Calculated properties

r2SCAN+U predicts that CoF6Nb [P-1] has a maximum local magnetic moment of 2.62 μ_B, a μ_0M_s of 0.00 T and a magnetic energy difference ΔE = E_other − E_FM (lowest-energy other order) of -1 meV per magnetic atom.

r²SCAN predicts that BaNbSe5Zr [P-1] has a cell volume per atom of 29.1 A^3/atom.

r²SCAN gives AsClHg3S4 [P63mc] an ε_∞ (r2SCAN) of 6.93.

r²SCAN predicts that orthorhombic perovskite strontium hafnate [Pnma] has a cell volume per atom of 13.7 A^3/atom.

HSE gives Ca3AlSb3 [Pnma] a computed band gap E_g of 0.75 eV. Experimentally, it has a band gap of 0.65 eV.

HSEsol predicts that KTaS4 [P1] has a computed minimum direct band gap of 2.04 eV and a ρ of 3.43 g/cm³.

r²SCAN gives Fe6MoTi2 [P-3m1] a formation energy per atom of -0.04 eV atom⁻¹.

r2SCAN+rVV10 gives F2Mg2O [R-3m] a ρ of 3.22 g/cm³, an E_hull (compound itself excluded from the hull) of 90 meV per atom and an atomization energy per atom of 5.09 eV atom⁻¹.